Simulation summary

formula, method, remark, result
β-Ga2O3/β-AlIn0.5Ga0.5O3 on β-AlIn0.5Ga0.5O3(001), a dielectric-dependent hybrid + spin-orbit coupling, this method failed a lab check: barrier for holes, hole barrier from the first layer into the second 0.022 eV
SrRuO3(100) (Pnma) covered by NbAu2(11-20) (P6/mmm), r2SCAN+rVV10, -, work of separation 2.81 J/m²; shortest distance across 1.92 Å; contact potential 1.92 eV